PBEsol ΔSCF on r2SCAN+rVV10 geometries predicts that a surface Hf atom (bonded to 6 O, and to O of the adsorbate; 1.0 Å below the adsorbate-free surface's top heavy atom; one of 2 alike) beside intact adsorbed acetylacetone (enol) on clean m-HfO₂(1̄11) (coverage 0.76 per nm²) (remark: its lab check passed, but had no case like this; at best metastable, as a reacted form is lower; less sure for a transition metal in a compound) has a core-level Hf 4f7/2 binding-energy shift (relative to the substrate's own line) of 0.04 eV.